Computed values

According to DFT-HSE06, a V_C-Ge_Si pair in 4H-SiC (4H polytype, charge -1, spin 1/2, on the hexagonal site of C and the hexagonal site of Si, about C1 symmetry, nucleus: C with 4 Si at 1.87 to 1.89 Å, 4.81 Å from the atom with the most spin) has an isotropic ¹³C hyperfine coupling a of 21.4 MHz, an axial ¹³C hyperfine coupling b (A∥ = a + 2b) of 3.13 MHz, a net spin on the atom (in its Voronoi cell) of 0.033 electrons, a net s spin on the atom (in its PAW sphere) of 0.003 electrons and a net p spin on the atom (in its PAW sphere) of 0.016 electrons.